[PBEsol on HSE06 geometries] h-BN [P63/mmc], C on N's site next to C on N's site, at the measured lattice, charge -1, spin 1/2, about C2v symmetry, nucleus: B with 2 N at 1.45 to 1.46 Å and 1 C at 1.50 Å, 1.5 Å from the atom with the most spin, mean of 2 alike: isotropic ¹¹B hyperfine coupling a = -5.96 MHz, axial ¹¹B hyperfine coupling b (A∥ = a + 2b) = 3.13 MHz, quadrupole coupling eQVzz/h of ¹¹B = 3.88 MHz, net spin on the atom (in its Voronoi cell) = 0.056 electrons